{"formula": "strontium magnesium iridium antimonide (Sr2MgIr4Sb3)", "sg": "P-4m2", "xc": "DFT (r2SCAN)", "bare plasma frequency ωpl [eV]": 3.32, "Fermi velocity vF (rms) [×10⁵ m/s]": 3.52, "figure of merit ρ0λ [×10⁻¹⁶ Ω m²]": 19.8, "minimum plasma energy ħω_p [eV]": 2.97, "max. plasma freq. [eV]": 3.49, "product of resistivity and electron mean free path along the most favourable axis [×10⁻¹⁶ Ω m²]": 17.2}
{"formula": "scandium arsenide (ScAs)", "sg": "P63/mmc", "xc": "DFT (r2SCAN)", "bare plasma frequency ωpl [eV]": 2.02, "Fermi velocity vF (rms) [×10⁵ m/s]": 5.29, "figure of merit ρ0λ [×10⁻¹⁶ Ω m²]": 68.5, "minimum plasma energy ħω_p [eV]": 1.66, "max. plasma freq. [eV]": 2.17, "product of resistivity and electron mean free path along the most favourable axis [×10⁻¹⁶ Ω m²]": 59.6}
{"formula": "strontium protactinium oxide (Sr5Pa5O18)", "sg": "P-1", "xc": "DFT (r2SCAN)", "bare plasma frequency ωpl [eV]": 0.50, "Fermi velocity vF (rms) [×10⁵ m/s]": 0.76, "figure of merit ρ0λ [×10⁻¹⁶ Ω m²]": 163, "minimum plasma energy ħω_p [eV]": 0.27, "max. plasma freq. [eV]": 0.74, "product of resistivity and electron mean free path along the most favourable axis [×10⁻¹⁶ Ω m²]": 83.2}
{"formula": "intermetallic MgPdAu", "sg": "P63/mmc", "xc": "DFT (r2SCAN)", "bare plasma frequency ωpl [eV]": 6.83, "Fermi velocity vF (rms) [×10⁵ m/s]": 9.80, "figure of merit ρ0λ [×10⁻¹⁶ Ω m²]": 11.0, "minimum plasma energy ħω_p [eV]": 5.67, "max. plasma freq. [eV]": 7.34, "product of resistivity and electron mean free path along the most favourable axis [×10⁻¹⁶ Ω m²]": 9.65}
{"formula": "BaScAu2Sb2", "sg": "P-3m1", "xc": "r2SCAN+rVV10", "bare plasma frequency ωpl [eV]": 2.68, "Fermi velocity vF (rms) [×10⁵ m/s]": 3.54, "figure of merit ρ0λ [×10⁻¹⁶ Ω m²]": 26.3, "minimum plasma energy ħω_p [eV]": 0.89, "max. plasma freq. [eV]": 3.22, "product of resistivity and electron mean free path along the most favourable axis [×10⁻¹⁶ Ω m²]": 18.6}
{"formula": "Ba3Ge2Bi3", "sg": "C2/m", "xc": "r2SCAN+rVV10", "bare plasma frequency ωpl [eV]": 2.81, "Fermi velocity vF (rms) [×10⁵ m/s]": 5.02, "figure of merit ρ0λ [×10⁻¹⁶ Ω m²]": 34.0, "minimum plasma energy ħω_p [eV]": 2.54, "max. plasma freq. [eV]": 3.10, "product of resistivity and electron mean free path along the most favourable axis [×10⁻¹⁶ Ω m²]": 32.6}
{"formula": "intermetallic Ca2Ir3Al9", "sg": "Cmcm", "xc": "DFT (r2SCAN)", "bare plasma frequency ωpl [eV]": 3.35, "Fermi velocity vF (rms) [×10⁵ m/s]": 4.76, "figure of merit ρ0λ [×10⁻¹⁶ Ω m²]": 22.3, "minimum plasma energy ħω_p [eV]": 2.44, "max. plasma freq. [eV]": 3.74, "product of resistivity and electron mean free path along the most favourable axis [×10⁻¹⁶ Ω m²]": 18.7}
{"formula": "LaPdCu4", "sg": "P-6m2", "xc": "DFT (r2SCAN)", "bare plasma frequency ωpl [eV]": 4.33, "Fermi velocity vF (rms) [×10⁵ m/s]": 5.14, "figure of merit ρ0λ [×10⁻¹⁶ Ω m²]": 14.4, "minimum plasma energy ħω_p [eV]": 3.43, "max. plasma freq. [eV]": 5.72, "product of resistivity and electron mean free path along the most favourable axis [×10⁻¹⁶ Ω m²]": 8.97}
{"formula": "actinium copper ruthenium oxide (Ac3Cu2RuO9)", "sg": "C2/m", "xc": "r2SCAN+U", "bare plasma frequency ωpl [eV]": 0.27, "Fermi velocity vF (rms) [×10⁵ m/s]": 1.14, "figure of merit ρ0λ [×10⁻¹⁶ Ω m²]": 929, "minimum plasma energy ħω_p [eV]": 0.11, "max. plasma freq. [eV]": 0.37, "product of resistivity and electron mean free path along the most favourable axis [×10⁻¹⁶ Ω m²]": 548}
{"formula": "TiNiC", "sg": "P-62m", "xc": "DFT (r2SCAN)", "bare plasma frequency ωpl [eV]": 1.73, "Fermi velocity vF (rms) [×10⁵ m/s]": 2.26, "figure of merit ρ0λ [×10⁻¹⁶ Ω m²]": 44.6, "minimum plasma energy ħω_p [eV]": 1.46, "max. plasma freq. [eV]": 2.16, "product of resistivity and electron mean free path along the most favourable axis [×10⁻¹⁶ Ω m²]": 31.9}
{"formula": "intermetallic Mn2FeRh3", "sg": "P4/mmm", "xc": "DFT (r2SCAN)", "bare plasma frequency ωpl [eV]": 4.38, "Fermi velocity vF (rms) [×10⁵ m/s]": 3.91, "figure of merit ρ0λ [×10⁻¹⁶ Ω m²]": 12.9, "minimum plasma energy ħω_p [eV]": 4.16, "max. plasma freq. [eV]": 4.49, "product of resistivity and electron mean free path along the most favourable axis [×10⁻¹⁶ Ω m²]": 12.2}
{"formula": "intermetallic Sc2Cu4Ga3Al", "sg": "P-4m2", "xc": "DFT (r2SCAN)", "bare plasma frequency ωpl [eV]": 5.82, "Fermi velocity vF (rms) [×10⁵ m/s]": 6.49, "figure of merit ρ0λ [×10⁻¹⁶ Ω m²]": 9.85, "minimum plasma energy ħω_p [eV]": 5.40, "max. plasma freq. [eV]": 6.02, "product of resistivity and electron mean free path along the most favourable axis [×10⁻¹⁶ Ω m²]": 8.98}
{"formula": "yttrium ruthenium boride (YRuB4)", "sg": "Pbam", "xc": "DFT (r2SCAN)", "bare plasma frequency ωpl [eV]": 2.77, "Fermi velocity vF (rms) [×10⁵ m/s]": 4.81, "figure of merit ρ0λ [×10⁻¹⁶ Ω m²]": 32.7, "minimum plasma energy ħω_p [eV]": 2.60, "max. plasma freq. [eV]": 2.88, "product of resistivity and electron mean free path along the most favourable axis [×10⁻¹⁶ Ω m²]": 29.2}
{"formula": "CsCl-type LiPd", "xc": "DFT (r2SCAN)", "bare plasma frequency ωpl [eV]": 7.16, "Fermi velocity vF (rms) [×10⁵ m/s]": 9.55, "figure of merit ρ0λ [×10⁻¹⁶ Ω m²]": 10.3}
{"formula": "intermetallic TiMoAl6", "sg": "P4/mmm", "xc": "DFT (r2SCAN)", "bare plasma frequency ωpl [eV]": 1.93, "Fermi velocity vF (rms) [×10⁵ m/s]": 3.16, "figure of merit ρ0λ [×10⁻¹⁶ Ω m²]": 45.7, "minimum plasma energy ħω_p [eV]": 1.91, "max. plasma freq. [eV]": 1.98, "product of resistivity and electron mean free path along the most favourable axis [×10⁻¹⁶ Ω m²]": 45.1}
{"formula": "barium silver uranium sulfide (BaAg2U2S7)", "sg": "I4/mmm", "xc": "r2SCAN+rVV10", "bare plasma frequency ωpl [eV]": 0.82, "Fermi velocity vF (rms) [×10⁵ m/s]": 1.95, "figure of merit ρ0λ [×10⁻¹⁶ Ω m²]": 168, "minimum plasma energy ħω_p [eV]": 0.14, "max. plasma freq. [eV]": 1.00, "product of resistivity and electron mean free path along the most favourable axis [×10⁻¹⁶ Ω m²]": 115}
{"formula": "intermetallic AgGa3Al12", "sg": "P4/mmm", "xc": "DFT (r2SCAN)", "bare plasma frequency ωpl [eV]": 8.82, "Fermi velocity vF (rms) [×10⁵ m/s]": 11.3, "figure of merit ρ0λ [×10⁻¹⁶ Ω m²]": 7.73, "minimum plasma energy ħω_p [eV]": 7.11, "max. plasma freq. [eV]": 9.56, "product of resistivity and electron mean free path along the most favourable axis [×10⁻¹⁶ Ω m²]": 6.77}
{"formula": "intermetallic SrIrAl", "sg": "Pbcm", "xc": "DFT (r2SCAN)", "bare plasma frequency ωpl [eV]": 2.97, "Fermi velocity vF (rms) [×10⁵ m/s]": 4.46, "figure of merit ρ0λ [×10⁻¹⁶ Ω m²]": 26.2, "minimum plasma energy ħω_p [eV]": 1.73, "max. plasma freq. [eV]": 3.67, "product of resistivity and electron mean free path along the most favourable axis [×10⁻¹⁶ Ω m²]": 19.1}
{"formula": "Zr4GeAs", "sg": "P4/mcc", "xc": "DFT (r2SCAN)", "bare plasma frequency ωpl [eV]": 3.38, "Fermi velocity vF (rms) [×10⁵ m/s]": 5.22, "figure of merit ρ0λ [×10⁻¹⁶ Ω m²]": 24.7, "minimum plasma energy ħω_p [eV]": 1.85, "max. plasma freq. [eV]": 5.23, "product of resistivity and electron mean free path along the most favourable axis [×10⁻¹⁶ Ω m²]": 11.3}
{"formula": "hafnium tin sulfide (Hf4SnS8)", "sg": "R-3m", "xc": "DFT (r2SCAN)", "bare plasma frequency ωpl [eV]": 2.81, "Fermi velocity vF (rms) [×10⁵ m/s]": 4.48, "figure of merit ρ0λ [×10⁻¹⁶ Ω m²]": 28.9, "minimum plasma energy ħω_p [eV]": 0.51, "max. plasma freq. [eV]": 3.42, "product of resistivity and electron mean free path along the most favourable axis [×10⁻¹⁶ Ω m²]": 19.5}
{"formula": "intermetallic Y2Sc3Pt2", "sg": "C2/m", "xc": "DFT (r2SCAN)", "bare plasma frequency ωpl [eV]": 2.15, "Fermi velocity vF (rms) [×10⁵ m/s]": 2.05, "figure of merit ρ0λ [×10⁻¹⁶ Ω m²]": 24.6, "minimum plasma energy ħω_p [eV]": 1.52, "max. plasma freq. [eV]": 2.90, "product of resistivity and electron mean free path along the most favourable axis [×10⁻¹⁶ Ω m²]": 14.2}
{"formula": "intermetallic TiMnAl", "sg": "Amm2", "xc": "DFT (r2SCAN)", "bare plasma frequency ωpl [eV]": 2.07, "Fermi velocity vF (rms) [×10⁵ m/s]": 1.91, "figure of merit ρ0λ [×10⁻¹⁶ Ω m²]": 23.5, "minimum plasma energy ħω_p [eV]": 1.94, "max. plasma freq. [eV]": 2.18, "product of resistivity and electron mean free path along the most favourable axis [×10⁻¹⁶ Ω m²]": 21.0}
{"formula": "Ca4Au3Ge", "sg": "I4/mmm", "xc": "DFT (r2SCAN)", "bare plasma frequency ωpl [eV]": 4.08, "Fermi velocity vF (rms) [×10⁵ m/s]": 5.80, "figure of merit ρ0λ [×10⁻¹⁶ Ω m²]": 18.9, "minimum plasma energy ħω_p [eV]": 2.52, "max. plasma freq. [eV]": 4.67, "product of resistivity and electron mean free path along the most favourable axis [×10⁻¹⁶ Ω m²]": 14.7}
{"formula": "rubidium gold hydride (Rb7Au4H)", "sg": "C2/m", "xc": "DFT (r2SCAN)", "bare plasma frequency ωpl [eV]": 1.79, "Fermi velocity vF (rms) [×10⁵ m/s]": 3.01, "figure of merit ρ0λ [×10⁻¹⁶ Ω m²]": 50.7, "minimum plasma energy ħω_p [eV]": 1.60, "max. plasma freq. [eV]": 1.93, "product of resistivity and electron mean free path along the most favourable axis [×10⁻¹⁶ Ω m²]": 42.4}